Simulation summary

Calculations on rhombohedral InCmSe2 (R-3m, #166) with r2SCAN+rVV10 yield an electron mass (in the ab plane) of 0.60 m_e and an electron mass (along c) of 2.4 m_e.
Calculations on Mg2Zr (C2/m) with r2SCAN meta-GGA yield an interband ε2 (0.5 eV) of 60, an interband ε2 (0.75 eV) of 47, an interband ε2 (1 eV) of 39, an interband ε2 (1.25 eV) of 37, an interband ε2 (1.5 eV) of 31 and an interband ε2 (2 eV) of 25.